DFT results

compound  space group  theory  result
Tl2TiI2Cl4  No. 139  r2SCAN+rVV10  mn* parallel to the (001) plane 4.4 m_0; me* along c 1.5 m_0
GaAl2Te3  No. 12  HSE  theoretical min. direct gap 2.00 eV; theoretical band gap in the presence of spin-orbit coupling 1.90 eV; theoretical Eg^dir (with SOC) 1.94 eV